A surface N atom (bonded to 3 Si, and to Ru of the adsorbate; 1.1 Å below the adsorbate-free surface's top heavy atom) beside the adsorbed product of the step N-H* + Ru(EtCp)2 → N-Ru(EtCp)* + EtCpH on β-Si$_3$N$_4$ (0001) with surface densities of 6.0 nm⁻² for NH$_2$ and 6.0 nm⁻² for NH (coverage 0.67 per nm²) was studied in r2SCAN+rVV10 (remark: the product may have lower forms), where its d$_{min}$(N–Si) equals 1.77 angstrom, its largest bonded N–Si distance equals 1.78 angstrom and its d(N–Ru_ads) equals 2.51 angstrom.
Within r2SCAN+rVV10, an N atom (in H4NSi3; bonded to 3 Si, and to 2 Ru of the surface) of reacted trisilylamine (split into H4NSi3 (on O and Ru) and 5 × H (on Ru)) on O-precovered Ru(0001) (0.25 ML, hcp sites, 2×2) (coverage 0.99 per nm²) (remark: other products may be lower) is found to have a d$_{min}$(N–Si) of 1.78 angstrom, a largest bonded N–Si distance of 1.94 angstrom, a N–Ru(surf) bond length of 2.22 angstrom and a vertical position with respect to the top non-H surface atom prior to adsorption of 0.7 angstrom.
An N atom (bonded to 2 Si and 2 Ni of the surface) of adsorbed atomic N on clean NiSi(010) (Pnma setting, b the shortest axis) (coverage 0.89 per nm²) was studied in r2SCAN+rVV10 (remark: the thin slab distorts; the surface is metastable, as it has a lower form), where its shortest adsorbate–surface N–Si distance equals 1.73 angstrom, its longest adsorbate–surface N–Si bond equals 1.75 angstrom, its shortest adsorbate–surface N–Ni distance equals 1.98 angstrom, its longest adsorbate–surface N–Ni bond equals 2.26 angstrom and its vertical position with respect to the top non-H surface atom prior to adsorption equals 0.5 angstrom.